Computed values

Ca8SnGeP2 (space group I4/mmm), at 3 GPa by HSE06 hybrid DFT => density of states within about 0.4 eV of the Fermi level 0.316 states/eV per atom
Ni2InF8 (space group C2/m), on the lattice of Pd2InF8 by HSE06 hybrid DFT => density of states within about 0.4 eV of the Fermi level 0.190 states/eV per atom, spin polarisation near the Fermi level 100 %, largest spin moment on one atom 1.430 μB
Ru3CdSiGe (space group #139) by DFT-LDA => density of states within about 0.4 eV of the Fermi level 0.644 states/eV per atom
Y4AgAu3Te2 (space group #44) by HSE06 hybrid DFT => density of states within about 0.4 eV of the Fermi level 0.609 states/eV per atom, energy of mixing from Y2Ag2Te and Y2Au2Te in the P-6m2 structure -8.192 meV/atom
TiSn3S6Te2 (space group #156) by DFT-LDA => density of states within about 0.4 eV of the Fermi level 0.298 states/eV per atom
Co5Ti (space group Amm2) by GAM (remark: doubtful) => density of states within about 0.4 eV of the Fermi level 1.250 states/eV per atom, spin polarisation near the Fermi level -62.37 %, largest spin moment on one atom 1.568 μB
W2Mo2Si7Ge (space group #107), external pressure of 4.5 GPa by DFT (PBEsol) => density of states within about 0.4 eV of the Fermi level 0.132 states/eV per atom
Sr2Zn2In2CdGa3 (space group #5) by OFR2 => density of states within about 0.4 eV of the Fermi level 0.331 states/eV per atom, energy of mixing from SrZnInGa2 and SrZnInCd2 in the Imm2 structure 15.12 meV/atom